Q: What does r2SCAN give for ZrO2 (polar orthorhombic, No. 29) doped with Ba and W on 3.12% and 3.12% of the cation sites respectively (cell and ions relaxed to zero stress, single Zr30BaWO64 SQS cell, single-domain state, 1 along the long axis, 3 along P measured from the fluorite phase) (remark: not checked against measurements)?
A: The elastic constant C11 is 238 GPa, the elastic constant C22 is 346 GPa, the elastic constant C33 is 334 GPa, the elastic constant C23 is 115 GPa, the elastic constant C13 is 59 GPa and the elastic constant C12 is 92 GPa.

Q: What does r2SCAN+rVV10 give for polar orthorhombic (Pca21) HfO2 with Ba on 6.25% of the cation sites and compensating vacancies on 3.12% of the O sites ((111) film at 0% biaxial strain, one quasi-random Hf30Ba2O62 cell, single domain, axis 1 the long one and 3 along the polarization as counted from fluorite) (remark: not checked against measurements)?
A: The elastic constant C11 is 363 GPa, the elastic constant C22 is 338 GPa, the elastic constant C33 is 350 GPa, the elastic constant C23 is 111 GPa, the elastic constant C13 is 106 GPa and the elastic constant C12 is 131 GPa.